{"formula": "rhombohedral Na₃AuS₂ (sodium gold sulfide)", "sg": "R3̄c, rhombohedral", "xc": "r2SCAN+SOC", "r2SCAN+SOC band gap [eV]": 2.82}
{"formula": "Ga5O7(OH)", "sg": "P63mc", "xc": "r2SCAN+SOC", "r2SCAN+SOC band gap [eV]": 3.20}
{"formula": "orthorhombic RaSrTa₂O₇ (radium strontium tantalum oxide)", "sg": "Immm, orthorhombic", "xc": "r2SCAN+SOC", "r2SCAN+SOC band gap [eV]": 2.72}
{"formula": "tetragonal Li₆ZnO₄ (lithium zinc oxide)", "sg": "P4₂/nmc, tetragonal", "xc": "r2SCAN+SOC", "r2SCAN+SOC band gap [eV]": 4.34}
{"formula": "NaLiTa2Se4", "sg": "P-3m1", "xc": "r2SCAN+SOC", "r2SCAN+SOC band gap [eV]": 0.69}
{"formula": "orthorhombic Na₂PO₂N", "sg": "Cmc2₁, orthorhombic", "xc": "r2SCAN+SOC", "r2SCAN+SOC band gap [eV]": 4.29}
{"formula": "orthorhombic Fr₂NaGaP₂ (francium sodium gallium phosphide)", "sg": "Ibam, orthorhombic", "xc": "r2SCAN+SOC", "r2SCAN+SOC band gap [eV]": 1.59}
{"formula": "trigonal LiAgBr₂ (lithium silver bromide)", "sg": "P3m1, trigonal", "xc": "r2SCAN+SOC", "r2SCAN+SOC band gap [eV]": 2.54}
{"formula": "orthorhombic Y₂HfS₅ (yttrium hafnium sulfide)", "sg": "Pnma, orthorhombic", "xc": "r2SCAN+SOC", "r2SCAN+SOC band gap [eV]": 1.53}
{"formula": "monoclinic LaScGe₂O₇", "sg": "C2, monoclinic", "xc": "r2SCAN+SOC", "r2SCAN+SOC band gap [eV]": 4.66}
{"formula": "Cs3Ca2I2Cl5", "sg": "I4/mmm", "xc": "r2SCAN+SOC", "r2SCAN+SOC band gap [eV]": 4.67}
{"formula": "RbK2AsBr6", "sg": "R3", "xc": "r2SCAN+SOC", "r2SCAN+SOC band gap [eV]": 3.31}